- BaZr0.762Ti0.238O3 (space group Pm-3m), random alloy: DFT (r2SCAN) formation energy -3.55 eV atom⁻¹
- Mn5Ge3 (space group P63/mcm), Ge and Mn on each other's sites, charge: 0: DFT (r2SCAN) E_f (close antisite pair) 1.94 eV